| crystal | theory | excess volume per unit area [Å] |
|---|---|---|
| the asymmetric 43.2° grain boundary (5 -8 4)/(-10 -2 1) (Σ35) in fcc Cu | DFT-r2SCAN | 0.28 |